Q: What does r²SCAN with HSE06 band edges give for the NbIr3/Ga2AsP(001) metal-semiconductor junction (remark: this method failed its lab check)?
A: The electron barrier height is 1.00 eV and the hole barrier height is 0.81 eV.

Q: What does r²SCAN+rVV10 with HSE06 band edges give for an orthorhombic WP2(111)/cubic AlAs(110) Schottky contact (remark: this method failed a lab check: a barrier's change between two metals on one substrate)?
A: The electron barrier height is 1.04 eV and the hole barrier height is 0.94 eV.

Q: What does HSE06 give for substitutional Bi on the Ge/Si site at the CoSi2(001)/Si0.5Ge0.5(001) interface (1.62×10¹⁴ atoms/cm²) (remark: a lone dopant may differ; an idealized interface; the same calculation in r2SCAN failed its lab check)?
A: The n-type Schottky barrier height is 0.44 eV and the p-type Schottky barrier height is 0.49 eV.

Task: estimate the r²SCAN+rVV10 with HSE06 band edges result for a D0a Cu3Al(100)/hexagonal BeO(10-10) Schottky contact (remark: this method failed a lab check: a barrier's change between two metals on one substrate).
Answer: electron barrier height 4.93 eV and hole barrier height 4.66 eV

Task: estimate the HSE06 result for S_Ge substitutional impurity at the TiGe2(010)∥Ge(001) interface (1.24×10¹⁴ atoms/cm²) (remark: an idealized interface; the same calculation in r2SCAN failed its lab check).
Answer: n-type Schottky barrier height 0.60 eV and p-type Schottky barrier height 0.15 eV

Task: estimate the r²SCAN with HSE06 band edges result for the ZrZn/InGaP2(001) metal-semiconductor junction (remark: this method failed its lab check).
Answer: electron barrier height 0.90 eV and hole barrier height 0.84 eV

Q: What does r²SCAN with HSE06 band edges give for the NbAl3/GaN(0001) metal-semiconductor junction (remark: this method failed its lab check)?
A: The electron barrier height is 0.53 eV and the hole barrier height is 2.62 eV.

Task: estimate the r²SCAN+rVV10 with HSE06 band edges result for a hexagonal Zr5Si3(0001)/trigonal SnSe2(0001) Schottky contact (remark: this method failed a lab check: a barrier's change between two metals on one substrate).
Answer: electron barrier height 0.21 eV and hole barrier height 1.06 eV

Q: What does r²SCAN with HSE06 band edges give for the Pt2Te3/AlGaN2(0001) metal-semiconductor junction (remark: this method failed its lab check)?
A: The electron barrier height is 1.08 eV and the hole barrier height is 3.10 eV.

Q: What does r²SCAN with hybrid band edges give for the interface between a-Hf0.9Ti0.1O2 and monolayer WSe2 (remark: a learned potential made the glass; this method failed its lab check)?
A: The conduction-edge offset (Hf0.9Ti0.1O2 relative to WSe2) is 1.17 eV and the valence-edge offset (hole barrier) is 2.893 eV.

Q: What does r²SCAN+rVV10 with HSE06 band edges give for a WC-type ZrTe(10-11)/rhombohedral Ga2O3(10-11) Schottky contact (remark: this method failed a lab check: a barrier's change between two metals on one substrate)?
A: The electron barrier height is 0.35 eV and the hole barrier height is 4.29 eV.

Q: What does r²SCAN with HSE06 band edges give for the Pt2Sn3/AlN(000-1) metal-semiconductor junction (remark: this method failed its lab check)?
A: The electron barrier height is 3.37 eV and the hole barrier height is 2.24 eV.